First-principles data

Formula; Symmetry; System; Method; Result
HfMoCN; P31m; -; MACE-MPA-0 (machine-learned potential); "elastic modulus C44 44.94 GPa; Poisson's ratio (Voigt–Reuss–Hill average) 0.369"
(001)-oriented Pd7Cu4In surface; P-1; 6.6 Å thick film; DFT-HSE06; calculated bandgap energy 0.00 eV